{"compound": "tavorite LiMg(SO4)F", "method": "r²SCAN + SOC", "band gap Eg including spin-orbit coupling (r2SCAN) [eV]": 7.03}